First-principles data

Within HSE06-D3(BJ)//r²SCAN+rVV10, the reaction [C6H6N]H* + Ru(EtCp)2 → [C6H6N]Ru(EtCp)* + EtCpH (Ru(EtCp)2 = bis(ethylcyclopentadienyl)ruthenium) at a full inhibitor layer of aniline (bound by aniline → aniline*; 3.3 per nm²), less one molecule per cell, on amorphous HfO2 bearing 6.7 fluorine atoms per square nanometer (slab cell with a surface area of 1.19 nm²) (remark: not checked against measurements; an unconfirmed saddle; one patch of a glass that a learned potential made; other bonds change too; the slab has a lower form) is found to have a transition-state energy referenced to the reactants at infinite separation of 2.22 eV and an activation barrier from the adsorbed state of 3.44 eV. Within rev-vdW-DF2//r²SCAN+rVV10, the reaction [C6H6N]* + Al(iBu)3 → iBu* + [C6H6N]Al(iBu)2* (Al(iBu)3 = triisobutylaluminium) at a full inhibitor layer of aniline (bound by aniline → C6H6N* + ½ H2; 1.9 per nm²) on clean Ru(0001) surface (slab cell with a surface area of 1.57 nm²) (remark: not checked against measurements; a higher saddle may lie on the way; an unconfirmed saddle) is found to have a transition-state energy referenced to the reactants at infinite separation of -1.09 eV and an activation barrier from the adsorbed state of 0.59 eV. Within r²SCAN+rVV10, the reaction SiH3(NSi2H6) → SiH3* + NSi2H6* at a full inhibitor layer of butanethiol (bound by BuSH → C4H9S* + ½ H2; 6.1 per nm²), less one molecule per cell, on bare W(110) (1.48 nm² cell) (remark: not checked against measurements; other bonds change too; the inhibitors move aside, over an unknown barrier; the reference layer relaxed to a lower form; the top may be a constrained point on the way into the layer) is found to have a transition-state energy referenced to the reactants at infinite separation of 0.36 eV and a change in transition-state energy due to the inhibitor (inhibited − uninhibited, most favorable site on each) of 6.70 eV. The reaction [C6H6N]* + TiBr4 → Br* + [C6H6N]TiBr3 at a full inhibitor layer of aniline (bound by aniline → C6H6N* + ½ H2; 5.4 per nm²), less one molecule per cell, on bare Cu(111) (1.48 nm² cell) was studied in rev-vdW-DF2//r²SCAN+rVV10 (remark: not checked against measurements; a lower path may exist; from a constrained structure, not a true saddle; the top may be a constrained point on the way into the layer), where its transition-state energy referenced to the reactants at infinite separation equals 1.19 eV and its activation barrier from the adsorbed state equals 1.59 eV. The reaction Ru(tmm)(CO)3 → Ru(tmm)(CO)2* + CO* (Ru(tmm)(CO)3 = tricarbonyl(trimethylenemethane)ruthenium) at a full inhibitor layer of octylphosphonic acid (bound by OctPO3H2 → PC8H18O3* + ½ H2; 5.0 per nm²), less one molecule per cell, on bare TiN(100) slab (slab cell with a surface area of 1.78 nm²) was studied in optB88-vdW//r²SCAN+rVV10 (remark: not checked against measurements; from a constrained structure, not a true saddle), where its transition-state energy referenced to the reactants at infinite separation equals 2.87 eV and its change in transition-state energy due to the inhibitor (inhibited − uninhibited, most favorable site on each) equals 3.44 eV. The reaction Al(iBu)3 → Al(iBu)2* + iBu* (Al(iBu)3 = triisobutylaluminium) at a full inhibitor layer of butanethiol (bound by BuSH → C4H9S* + ½ H2; 5.9 per nm²), less one molecule per cell, on clean Mo(110) surface (slab cell with a surface area of 1.54 nm²) was studied in r²SCAN+rVV10 (remark: not checked against measurements; a surface atom is drawn up, over an unknown barrier; from a constrained structure, not a true saddle), where its transition-state energy referenced to the reactants at infinite separation equals 5.35 eV, its activation barrier from the adsorbed state equals 6.00 eV and its change in transition-state energy due to the inhibitor (inhibited − uninhibited, most favorable site on each) equals 8.27 eV. The reaction [C7H5O2]* + HfCl4 → Cl* + [C7H5O2]HfCl3 at a full inhibitor layer of benzoic acid (bound by PhCOOH + OH* → C7H5O2* + H2O; 3.4 per nm²) on a-SiO2 (4.1 OH/nm²) (slab cell with a surface area of 1.45 nm²) was studied in optB88-vdW//r²SCAN+rVV10 (remark: not checked against measurements; an unconfirmed saddle; one patch of a glass that a learned potential made; the slab has a lower form), where its transition-state energy referenced to the reactants at infinite separation equals 0.11 eV and its activation barrier from the adsorbed state equals 1.16 eV. Within optB88-vdW//r²SCAN+rVV10, the reaction Mo(C6H6)* + H2 → Mo(H2)* + C6H6 (with further changes of bonds, with the co-reactant's H-H bond parted) on Si(100)-(2×1), with one H on each dimer atom, carrying the product of Mo(C6H6)2 → Mo(C6H6)* + C6H6 (1.18 nm² cell) (remark: not checked against measurements; a lower path may exist; other bonds change too; the precursor's own reaction is doubtful; the products lie above the transition state; the reference surface isn't in its lowest form; the reference surface relaxed to a lower form; the saddle covers only an earlier part of the step) is found to have a transition-state energy referenced to the reactants at infinite separation of 0.19 eV.